{"formula": "LiLuMgN2", "sg": "P3m1", "xc": "r2SCAN", "energy of formation [eV per atom]": -1.3}